At the r²SCAN level, Mg<sub>3</sub>CdO<sub>4</sub> (space group Cmmm) shows a bulk modulus B of 159 GPa.
According to r²SCAN, ZrTiWN<sub>4</sub> (space group P2/m) has a bulk modulus B of 222 GPa.
At the r²SCAN level, MnNiRh<sub>2</sub>Ga<sub>2</sub> (space group Immm) shows a bulk modulus B of 185 GPa.
According to r²SCAN, MgHf<sub>2</sub>N<sub>3</sub> (space group C2/m) has a bulk modulus B of 232 GPa.